Computed values

r²SCAN+rVV10 run on ZrSnPtS₆ (space group P-31c) finished: theoretical density = 4.947 g cm⁻³, nearest-neighbor distance averaged over all atoms = 2.447 Å, a-axis length = 6.227 Å, lattice parameter c = 11.94 Å, mean distance between the zirconium site and the 6 closest atoms = 2.587 Å
DFT (PBEsol) run on Ru3RhCo6 (space group P3m1) (remark: doubtful) finished: theoretical density = 10.76 g cm⁻³, nearest-neighbor distance averaged over all atoms = 2.475 Å, a-axis length = 2.592 Å, lattice parameter c = 20.14 Å, mean distance between the ruthenium site and the 12 closest atoms = 2.567 Å
r²SCAN+D3(BJ) run on TiZr₃SSe₇ (space group P3m1) finished: theoretical density = 5.169 g cm⁻³, nearest-neighbor distance averaged over all atoms = 2.635 Å, a-axis length = 3.717 Å, lattice parameter c = 24.34 Å, mean distance between the zirconium site and the 6 closest atoms = 2.658 Å
hybrid DFT (HSE06) run on Ba₄SbTe₂I (space group P2) finished: theoretical density = 4.904 g cm⁻³, nearest-neighbor distance averaged over all atoms = 3.450 Å, a-axis length = 8.697 Å, cell length b = 10.02 Å, lattice parameter c = 8.700 Å, lattice angle β of the conventional cell = 109.8 degrees
DFT (r2SCAN) run on Au₂In (space group P6₃/mmc) (remark: doubtful) finished: theoretical density = 14.71 g cm⁻³
DFT (r2SCAN) run on Zr₃Pt₄Ge₄ (space group Immm) finished: theoretical density = 11.79 g cm⁻³, nearest-neighbor distance averaged over all atoms = 2.582 Å, a-axis length = 4.091 Å, cell length b = 6.919 Å, lattice parameter c = 13.38 Å, mean distance between the platinum site and the 10 closest atoms = 2.780 Å
hybrid DFT (HSE06) run on MgCd₂Zn₃S₆ (space group P3m1), P3m1-ordered, unlike-pair fraction 7% finished: theoretical density = 3.996 g cm⁻³, nearest-neighbor distance averaged over all atoms = 2.402 Å, a-axis length = 3.954 Å, lattice parameter c = 39.15 Å
DFT (PBEsol) run on ZnPtBi₂O₈ (space group P2/m) finished: theoretical density = 9.037 g cm⁻³, nearest-neighbor distance averaged over all atoms = 2.013 Å, a-axis length = 4.698 Å, cell length b = 6.693 Å, lattice parameter c = 4.712 Å, lattice angle β of the conventional cell = 90.36 degrees
DFT (r2SCAN) run on IrPt₄Ni₃ (space group I4/mmm) finished: theoretical density = 17.62 g cm⁻³, nearest-neighbor distance averaged over all atoms = 2.639 Å, a-axis length = 3.824 Å, lattice parameter c = 14.81 Å, mean distance between the iridium site and the 12 closest atoms = 2.701 Å
DFT (PBEsol) run on Zr₄AlCN₄ (space group Imm2) finished: theoretical density = 6.654 g cm⁻³, nearest-neighbor distance averaged over all atoms = 2.213 Å, a-axis length = 3.182 Å, cell length b = 4.546 Å, lattice parameter c = 15.87 Å, mean distance between the aluminum site and the 6 closest atoms = 2.196 Å
DFT (r2SCAN) run on RhNiAgRu₃ (space group Amm2) finished: theoretical density = 11.42 g cm⁻³, nearest-neighbor distance averaged over all atoms = 2.531 Å, a-axis length = 2.702 Å, cell length b = 4.450 Å, lattice parameter c = 13.85 Å, d_avg (Ru site to first-shell neighbours) = 2.782 Å
DFT (r2SCAN) run on In₂GeS (space group Pmn2₁), 6 GPa finished: theoretical density = 6.690 g cm⁻³, nearest-neighbor distance averaged over all atoms = 2.677 Å, shortest S nearest-neighbour distance = 2.627 Å, longest S–X distance (X = first-shell neighbor) = 2.745 Å, dilatation ΔV/V = -25.77 %
DFT (r2SCAN) run on HgCu5 (space group P4/mmm) finished: theoretical density = 11.00 g cm⁻³, nearest-neighbor distance averaged over all atoms = 2.525 Å, a-axis length = 2.966 Å, lattice parameter c = 8.899 Å, shortest Hg nearest-neighbor distance = 2.773 Å
hybrid DFT (HSE06) run on NiAg₂Mn₂O₆ (space group R-3) (remark: not the ground state) finished: theoretical density = 6.297 g cm⁻³, nearest-neighbor distance averaged over all atoms = 2.029 Å, a-axis length = 5.006 Å, lattice parameter c = 17.51 Å, mean distance between the nickel site and the 6 closest atoms = 2.054 Å
DFT (r2SCAN) run on ZrAgSi2 (space group P4/nmm) finished: theoretical density = 6.233 g cm⁻³, nearest-neighbor distance averaged over all atoms = 2.703 Å, a-axis length = 3.786 Å, lattice parameter c = 9.487 Å, mean distance between the zirconium site and the 8 closest atoms = 2.805 Å
hybrid DFT (HSE06) run on KYbBr₃ (space group Pm-3m) finished: theoretical density = 4.179 g cm⁻³, nearest-neighbor distance averaged over all atoms = 3.054 Å, a-axis length = 5.641 Å, mean distance between the potassium site and the 12 closest atoms = 3.989 Å
DFT (r2SCAN) run on CoIr₂Ni₃Si₆ (space group P4mm) finished: theoretical density = 8.929 g cm⁻³, nearest-neighbor distance averaged over all atoms = 2.331 Å, a-axis length = 3.169 Å, lattice parameter c = 14.59 Å
DFT (r2SCAN) run on Ti₂Ru₇ (space group Fmmm) finished: theoretical density = 10.18 g cm⁻³, nearest-neighbor distance averaged over all atoms = 2.503 Å, a-axis length = 4.650 Å, cell length b = 9.038 Å, lattice parameter c = 12.47 Å, d_avg (Ru site to first-shell neighbours) = 2.759 Å
DFT (r2SCAN) run on NbWMo (space group Cmme), 16 GPa finished: theoretical density = 13.27 g cm⁻³, nearest-neighbor distance averaged over all atoms = 2.687 Å, shortest W nearest-neighbor distance = 2.683 Å
DFT (PBEsol) run on Co4CuNiAl2 (space group Cmmm) finished: theoretical density = 7.715 g cm⁻³, nearest-neighbor distance averaged over all atoms = 2.482 Å, a-axis length = 5.028 Å, cell length b = 7.034 Å, lattice parameter c = 5.014 Å, mean distance between the copper site and the 12 closest atoms = 2.510 Å
r²SCAN+D3(BJ) run on ZrSi₃S₈ (space group C2/m) finished: theoretical density = 3.081 g cm⁻³, nearest-neighbor distance averaged over all atoms = 2.350 Å
DFT (r2SCAN) run on Ga₂AlAs₃ (space group C222) finished: theoretical density = 4.745 g cm⁻³, nearest-neighbor distance averaged over all atoms = 2.455 Å, a-axis length = 5.674 Å, cell length b = 17.02 Å, lattice parameter c = 5.670 Å, mean distance between the arsenic site and the 4 closest atoms = 2.456 Å
DFT (r2SCAN) run on Ag₄In₄S₆TeSe (space group P1) finished: theoretical density = 5.145 g cm⁻³, nearest-neighbor distance averaged over all atoms = 2.528 Å, a-axis length = 7.143 Å, cell length b = 7.207 Å, lattice parameter c = 8.483 Å, mean distance between the indium site and the 4 closest atoms = 2.539 Å
DFT (PBEsol) run on Hf3Mn5Zn2 (space group Amm2) (remark: doubtful) finished: theoretical density = 11.12 g cm⁻³, nearest-neighbor distance averaged over all atoms = 2.511 Å, a-axis length = 3.069 Å, cell length b = 4.219 Å, lattice parameter c = 21.71 Å, mean distance between the manganese site and the 12 closest atoms = 2.720 Å
r²SCAN+D3(BJ) run on V₂MoSe₆ (space group P1), Cm-ordered finished: theoretical density = 6.122 g cm⁻³, nearest-neighbor distance averaged over all atoms = 2.446 Å
DFT (PBEsol) run on Mg₃Zn₃S₂Se₄ (space group P3m1) finished: theoretical density = 3.895 g cm⁻³, nearest-neighbor distance averaged over all atoms = 2.434 Å, a-axis length = 4.024 Å, lattice parameter c = 19.73 Å, mean distance between the magnesium site and the 4 closest atoms = 2.485 Å
hybrid DFT (HSE06) run on GaBiTa2O8 (space group Cm) finished: theoretical density = 8.486 g cm⁻³, nearest-neighbor distance averaged over all atoms = 1.975 Å, a-axis length = 12.71 Å, cell length b = 3.832 Å, lattice parameter c = 6.177 Å, lattice angle β of the conventional cell = 90.72 degrees
DFT (PBEsol) run on HfCo₂Sn (space group P4₂/mmc), ferromagnetic (110) planes stacked antiferromagnetically finished: theoretical density = 11.69 g cm⁻³, nearest-neighbor distance averaged over all atoms = 2.659 Å [measured: HfCo2Sn (AlCu2Mn type, Fm-3m): density = 11.56 g/cm³ (X-ray density)]
DFT (r2SCAN) run on CuGe₂O₅ (space group P-1) finished: theoretical density = 5.798 g cm⁻³, nearest-neighbor distance averaged over all atoms = 1.813 Å, a-axis length = 5.135 Å, cell length b = 5.361 Å, lattice parameter c = 6.993 Å, mean distance between the copper site and the 8 closest atoms = 2.373 Å
DFT (r2SCAN) run on TaPdHg₂ (space group P4/mmm) finished: theoretical density = 15.43 g cm⁻³, nearest-neighbor distance averaged over all atoms = 2.935 Å, a-axis length = 4.151 Å, lattice parameter c = 4.302 Å, mean distance between the tantalum site and the 12 closest atoms = 2.971 Å
DFT (PBEsol) run on CrPt₆Ga (space group P4/mmm) finished: theoretical density = 18.43 g cm⁻³, nearest-neighbor distance averaged over all atoms = 2.723 Å, a-axis length = 3.875 Å, lattice parameter c = 7.756 Å, mean distance between the gallium site and the 12 closest atoms = 2.756 Å
DFT (r2SCAN) run on WNb6 (space group I4/mmm) finished: theoretical density = 9.980 g cm⁻³, nearest-neighbor distance averaged over all atoms = 2.828 Å, a-axis length = 3.271 Å, lattice parameter c = 23.06 Å, mean distance between the niobium site and the 8 closest atoms = 2.845 Å